First-principles data

r2SCAN+rVV10 predicts that La4IrPtSe2 [No. 10] has a 5d-projected local density of states at the Fermi level per eV per lanthanum atom of 0.86, a 4f-projected local density of states at the Fermi level per eV per lanthanum atom of 0.097, a 5d-projected local density of states at the Fermi level per eV per iridium atom of 0.13, a 5d-projected local density of states at the Fermi level per eV per platinum atom of 0.074 and a 4p-projected local density of states at the Fermi level per eV per selenium atom of 0.20.
r2SCAN meta-GGA gives PtRhO4 [No. 10] an abs. cross section per particle volume (small sphere in water, 400–700 nm) of 9.3 μm²/μm³ and an abs. cross section per particle volume (small sphere in water, 700–1350 nm) of 7.1 μm²/μm³.
r2SCAN meta-GGA predicts that Ca6Al7O16F [No. 122] has a ⟨q_Bader⟩(Ca) of 1.62 e, a ⟨q_Bader⟩(Al) of 2.56 e, a ⟨q_Bader⟩(O) of -1.67 e and a ⟨q_Bader⟩(F) of -0.86 e.
r2SCAN meta-GGA gives MoCr4 [I4/m] a free-carrier plasma frequency of 3.36 eV, a Fermi-surface rms average of vF of 5.08 ×10⁵ m/s, a ρ0 × λ of 22.9 ×10⁻¹⁶ Ω m², a lowest plasma frequency ωp of 3.18 eV, a maximum plasma frequency of 3.69 eV and a product of resistivity and electron mean free path along the most favourable axis of 19.2 ×10⁻¹⁶ Ω m².
r2SCAN meta-GGA gives Sc3MnPt4 [No. 123] a shear modulus of 40.3 GPa, a Young's modulus (Y) of 111 GPa, a Poisson's ratio ν of 0.38, a volumetric mass density of 11.8 g cm⁻³, a B of 154 GPa and a universal anisotropy factor AU of 2.0.
r2SCAN+rVV10 gives C11H13ClF3N3O4S3 [No. 9] a NN C–Cl separation of 1.73 Å and a NN C–S separation of 1.75 Å.
r2SCAN meta-GGA gives Sc3MgHf2 [No. 123] a ⟨q_Bader⟩(Sc) of 1.08 e, a ⟨q_Bader⟩(Mg) of -0.51 e and a ⟨q_Bader⟩(Hf) of -1.37 e.
r2SCAN meta-GGA predicts that Ni9CuGa2 [No. 123] has an electronic DOS at the Fermi energy of 0.68 per eV per atom.